Si(100)-p(2×2) (clean, buckled dimers), surface Si atom (bonded to 3 Si, and to F of the adsorbate; 0.3 Å below the adsorbate-free surface's top heavy atom) beside reacted SiF4 (split into F3Si (on Si) and F (on Si)), at a coverage of 0.85/nm²
functional: PBEsol ΔSCF on r2SCAN+rVV10 geometries
remark: its lab check passed, but had no case like this; other products may be lower
core-level Si 2p3/2 binding energy (from the vacuum level of the adsorbate-free surface, calibrated to one measured line): 105.40 eV
core-level Si 2p3/2 binding-energy shift (relative to the substrate's own line): 1.06 eV